Computed values

| Compound | Symmetry | Case | Theory | Remark | Al 2p XPS chemical shift relative to the defect-free host [eV] |
|---|---|---|---|---|---|
| alpha-Al2O3 | R-3c | vacancy of O next to interstitial H, charge -1, atom: Al with 1 H at 1.53 Å and 5 O at 1.87 to 2.01 Å, 1.5 Å from the defect | HSE06 ΔSCF on r2SCAN geometries | such values missed their lab check, which had only other elements | -1.20 |